First-principles data

free-standing 2H-WSe2 monolayer with F replacing one Se atom and a neighbouring Se atom missing from the same plane
functional: hybrid DFT (HSE06)
remark: the same atoms are lower as another defect; not checked against measurements
E_bind (neutral defects, energy cost of separating the pair): 0.15 eV